Q: What does r²SCAN give for a nearest-neighbor C_B–C_B pair in h-boron nitride (at the experimental lattice constants, +1 charge state, C_2v symmetry)?
A: The d_avg(C–N) for the second of two defect C atoms (3 N neighbors) is 1.395 Å, the mean separation of one of the defect's two carbon atoms from 3 neighbouring nitrogen atoms is 1.395 Å and the total spin magnetic moment is 1 Bohr magnetons.